Calculated properties

crystal  symmetry  system  method  result  measured
Ti6Ta3Au4C6  R-3m  (0001) surface  r2SCAN  surface energy 0.90 J/m2  -
CaMgMo6S8  P1  neutral S vacancy, S-rich  r²SCAN+rVV10  formation energy 3.75 eV  -
L12 ScAl3  -  -  r2SCAN  volume 17.1 Å³/atom  -
Ba8Ta14WTcO48  P312  -  r2SCAN  shear modulus 39 GPa; Young's modulus 102 GPa  -
Co3B  I-4  -  r2SCAN  density 8.49 g/cm³; energy above competing phases 38 meV/atom; cohesive energy 5.20 eV/atom; states at Fermi level 0.72 per eV per atom  Co3B (Pnma): density = 8.131 g/cm³ (X-ray)
ZnSCl2  C2  -  HSE06  calculated least direct gap 4.18 eV  -
LiSiB6  Cmce  -  DD-r²SCANH  calculated band gap 2.48 eV  -
AlF3  P21/m  -  r2SCAN  density 2.70 g/cm³; energy above competing phases 21 meV/atom; cohesive energy 5.41 eV/atom  AlF3 (R-3c): density = 3.07 g/cm³ (288 to 298 K), cohesive energy = 2067.5 kJ/mol, or 5.3571 eV per atom (298.15 K, enthalpy of atomisation at 298 K)